First-principles data

Calculations on Ba₄H₄ICl₃ (I4mm, #107) with GGA-PBEsol yield an εs of 10.6.